{"compound": "bare Mo(110) surface", "system": "MoO2Cl2 adsorbed on a full inhibitor layer of diethyl sulfide (bound by Et2S → C2H5S* + C2H5*; 2.6 per nm²), less one molecule per cell,, 1.54 nm² supercell", "method": "transition-state theory on rev-vdW-DF2//r2SCAN+rVV10", "remark": "not checked against measurements; the reference layer relaxed to a lower form; with estimated vibrations", "activation energy for molecular desorption from the Arrhenius equation at 400 °C [eV]": 3.95, "log10 k_des (k_des in s⁻¹) for desorption of the intact molecule at 250 °C": -19.9, "log10 k_des (k_des in s⁻¹) for desorption of the intact molecule at 400 °C": -11.4, "log10 k_des (k_des in s⁻¹) for desorption of the intact molecule at 550 °C": -6.0}
{"compound": "bare W(110)", "system": "MoOF4 adsorbed on a full inhibitor layer of acetylacetone (enol) (bound by Hacac → C5H7O2* + ½ H2; 2.7 per nm²), 1.48 nm² cell", "method": "transition-state theory on optB88-vdW//r2SCAN+rVV10", "remark": "not checked against measurements; the adsorbed precursor is ionized, so this holds only at about one per cell; with estimated vibrations", "activation energy for molecular desorption from the Arrhenius equation at 400 °C [eV]": 0.99, "log10 k_des (k_des in s⁻¹) for desorption of the intact molecule at 250 °C": 6.3, "log10 k_des (k_des in s⁻¹) for desorption of the intact molecule at 400 °C": 8.5, "log10 k_des (k_des in s⁻¹) for desorption of the intact molecule at 550 °C": 9.8}
{"compound": "amorphous SiO2 with 4.1 OH per nm²", "system": "tetrakis(dimethylamido)titanium adsorbed on a full inhibitor layer of acetic acid (bound by AcOH + OH* → C2H3O2* + H2O; 3.4 per nm²), less one molecule per cell,, 1.45 nm² cell", "method": "transition-state theory on r2SCAN+rVV10", "remark": "not checked against measurements; one patch of a glass that a learned potential made; the slab has a lower form; with estimated vibrations", "activation energy for molecular desorption from the Arrhenius equation at 250 °C [eV]": 0.70, "log₁₀ of the Arrhenius prefactor for desorption of the intact molecule, in s⁻¹, at 250 °C": 18.8, "log10 k_des (k_des in s⁻¹) for desorption of the intact molecule at 150 °C": 10.5, "log10 k_des (k_des in s⁻¹) for desorption of the intact molecule at 250 °C": 12.1}
{"compound": "amorphous Si3N4 with surface densities of 4.3 NH2 and 4.3 NH per nm²", "system": "MoO2Cl2 adsorbed on a full inhibitor layer of butylamine (bound by BuNH2 → C4H11N*; 1.7 per nm²), less one molecule per cell,, 1.16 nm² supercell", "method": "transition-state theory on r2SCAN+rVV10", "remark": "not checked against measurements; one patch of a glass that a learned potential made; the slab has a lower form; with estimated vibrations", "activation energy for molecular desorption from the Arrhenius equation at 400 °C [eV]": 1.54, "log₁₀ of the Arrhenius prefactor for desorption of the intact molecule, in s⁻¹, at 400 °C": 17.3, "log10 k_des (k_des in s⁻¹) for desorption of the intact molecule at 250 °C": 2.4, "log10 k_des (k_des in s⁻¹) for desorption of the intact molecule at 400 °C": 5.7, "log10 k_des (k_des in s⁻¹) for desorption of the intact molecule at 550 °C": 7.8}
{"compound": "hydroxylated m-ZrO2(-111) slab carrying 4.5 bridging OH per nm²", "system": "(1-ethyl-1,4-cyclohexadiene)(ethylbenzene)ruthenium adsorbed, 1.33 nm² supercell", "method": "transition-state theory on optB88-vdW//r2SCAN+rVV10", "remark": "not checked against measurements", "activation energy for molecular desorption from the Arrhenius equation at 250 °C [eV]": 1.09, "log10 k_des (k_des in s⁻¹) for desorption of the intact molecule at 150 °C": 5.3, "log10 k_des (k_des in s⁻¹) for desorption of the intact molecule at 250 °C": 7.8, "log10 k_des (k_des in s⁻¹) for desorption of the intact molecule at 350 °C": 9.5, "log10 k_des (k_des in s⁻¹) for desorption of the intact molecule at 450 °C": 10.7}
{"compound": "OH-terminated amorphous HfO2 (6.7 OH nm⁻²)", "system": "iodoethane adsorbed, 1.19 nm² supercell", "method": "transition-state theory on rev-vdW-DF2//r2SCAN+rVV10", "remark": "not checked against measurements; one patch of a glass that a learned potential made", "activation energy for molecular desorption from the Arrhenius equation at 250 °C [eV]": 0.60, "log10 k_des (k_des in s⁻¹) for desorption of the intact molecule at 150 °C": 9.1, "log10 k_des (k_des in s⁻¹) for desorption of the intact molecule at 250 °C": 10.5, "log10 k_des (k_des in s⁻¹) for desorption of the intact molecule at 350 °C": 11.4, "log10 k_des (k_des in s⁻¹) for desorption of the intact molecule at 450 °C": 12.0}
{"compound": "(0001)-oriented Ru with a (2×2) superstructure of hcp-bound O (one O per four surface Ru atoms)", "system": "tricarbonyl(2,3-dimethylbutadiene)ruthenium adsorbed, 1.01 nm² supercell", "method": "transition-state theory on optB88-vdW//r2SCAN+rVV10", "remark": "not checked against measurements", "activation energy for molecular desorption from the Arrhenius equation at 250 °C [eV]": 2.79, "log10 k_des (k_des in s⁻¹) for desorption of the intact molecule at 150 °C": -11.5, "log10 k_des (k_des in s⁻¹) for desorption of the intact molecule at 250 °C": -5.1, "log10 k_des (k_des in s⁻¹) for desorption of the intact molecule at 350 °C": -0.8, "log10 k_des (k_des in s⁻¹) for desorption of the intact molecule at 450 °C": 2.3}
{"compound": "amorphous Al2O3 with 7.2 OH per nm²", "system": "tricarbonyl(trimethylenemethane)ruthenium adsorbed, 1.11 nm² cell", "method": "transition-state theory on HSE06-D3(BJ)//r2SCAN+rVV10", "remark": "not checked against measurements; one patch of a glass that a learned potential made; the slab has a lower form", "activation energy for molecular desorption from the Arrhenius equation at 250 °C [eV]": 0.72, "log10 k_des (k_des in s⁻¹) for desorption of the intact molecule at 150 °C": 8.8, "log10 k_des (k_des in s⁻¹) for desorption of the intact molecule at 250 °C": 10.4, "log10 k_des (k_des in s⁻¹) for desorption of the intact molecule at 350 °C": 11.5, "log10 k_des (k_des in s⁻¹) for desorption of the intact molecule at 450 °C": 12.3}
{"compound": "bare C54-phase TiSi2(001)", "system": "dicarbonyl(methylcyclopentadienyl)(nitrosyl)molybdenum adsorbed, 1.57 nm² supercell", "method": "transition-state theory on r2SCAN+rVV10", "remark": "not checked against measurements; the adsorbed molecule has a nearly broken bond; the slab has a lower form", "activation energy for molecular desorption from the Arrhenius equation at 250 °C [eV]": 4.59, "log₁₀ of the Arrhenius prefactor for desorption of the intact molecule, in s⁻¹, at 250 °C": 22.2, "log10 k_des (k_des in s⁻¹) for desorption of the intact molecule at 150 °C": -32.5, "log10 k_des (k_des in s⁻¹) for desorption of the intact molecule at 250 °C": -22.0, "log10 k_des (k_des in s⁻¹) for desorption of the intact molecule at 350 °C": -14.9, "log10 k_des (k_des in s⁻¹) for desorption of the intact molecule at 450 °C": -9.8}
{"compound": "bare TiN(100)", "system": "bis(cyclopentadienyl)ruthenium adsorbed on a full inhibitor layer of 3-hexyne (bound by hexyne → C6H9* + ½ H2; 2.8 per nm²), 1.78 nm² cell", "method": "transition-state theory on r2SCAN+rVV10", "remark": "not checked against measurements; its electronic state is in doubt; with estimated vibrations", "activation energy for molecular desorption from the Arrhenius equation at 250 °C [eV]": 0.55, "log₁₀ of the Arrhenius prefactor for desorption of the intact molecule, in s⁻¹, at 250 °C": 16.3, "log10 k_des (k_des in s⁻¹) for desorption of the intact molecule at 150 °C": 9.7, "log10 k_des (k_des in s⁻¹) for desorption of the intact molecule at 250 °C": 11.0, "log10 k_des (k_des in s⁻¹) for desorption of the intact molecule at 350 °C": 11.8}
{"compound": "bare Cu(111) surface", "system": "HfCl4 adsorbed on a full inhibitor layer of ethanethiol (bound by EtSH → C2H5S* + ½ H2; 6.1 per nm²), less one molecule per cell,, 1.48 nm² supercell", "method": "transition-state theory on optB88-vdW//r2SCAN+rVV10", "remark": "not checked against measurements; the inhibitors move aside, over an unknown barrier; with estimated vibrations", "activation energy for molecular desorption from the Arrhenius equation at 250 °C [eV]": 1.04, "log10 k_des (k_des in s⁻¹) for desorption of the intact molecule at 150 °C": 4.5, "log10 k_des (k_des in s⁻¹) for desorption of the intact molecule at 250 °C": 6.9, "log10 k_des (k_des in s⁻¹) for desorption of the intact molecule at 350 °C": 8.5}
{"compound": "OH-terminated amorphous Ta2O5 (4.7 OH nm⁻²)", "system": "HfCl4 adsorbed on a full inhibitor layer of butylphosphonic acid (bound by BuPO3H2 + OH* → PC4H10O3* + H2O; 4.7 per nm²), 1.27 nm² supercell", "method": "transition-state theory on optB88-vdW//r2SCAN+rVV10", "remark": "not checked against measurements; one patch of a glass that a learned potential made; the slab has a lower form; with estimated vibrations", "activation energy for molecular desorption from the Arrhenius equation at 250 °C [eV]": 0.55, "log10 k_des (k_des in s⁻¹) for desorption of the intact molecule at 150 °C": 9.9, "log10 k_des (k_des in s⁻¹) for desorption of the intact molecule at 250 °C": 11.2, "log10 k_des (k_des in s⁻¹) for desorption of the intact molecule at 350 °C": 12.0}